Simulation summary

cubic ordered Mg₀.₇₅Zn₀.₂₅Se (P4̄3m) by r²SCAN+rVV10 => electron DOS mass mde 0.20 mₑ, electron effective density of states (Nc) at 300 K 2.2e+18 cm⁻³, energy distance from the lowest conduction band to the next 0.81 eV, hole effective mass mp* 1.1 mₑ, m*_DOS,h 3.8 mₑ, effective DOS Nv (T = 300 K) 1.8e+20 cm⁻³
K2NaCoH6 (Fm-3m) by r²SCAN => electron DOS mass mde 1.5 mₑ, electron effective density of states (Nc) at 300 K 4.6e+19 cm⁻³, energy distance from the lowest conduction band to the next 2.32 eV, valence-band separation Ev1 − Ev2 0.00 eV
La5O4(SeO3)2Cl3 (C2/m) by r²SCAN => electron DOS mass mde 3.1 mₑ, electron effective density of states (Nc) at 300 K 1.3e+20 cm⁻³, energy distance from the lowest conduction band to the next 0.34 eV, hole effective mass mp* 3.1 mₑ, m*_DOS,h 5.7 mₑ, effective DOS Nv (T = 300 K) 3.4e+20 cm⁻³
orthorhombic Sr₂MnZrSe₅ (Cmc2₁) by r²SCAN+rVV10 => electron DOS mass mde 1.1 mₑ, electron effective density of states (Nc) at 300 K 2.9e+19 cm⁻³, spacing of the two lowest conduction bands in the spin channel of the CBM 0.14 eV, hole effective mass mp* 2.0 mₑ, m*_DOS,h 2.3 mₑ, effective DOS Nv (T = 300 K) 8.7e+19 cm⁻³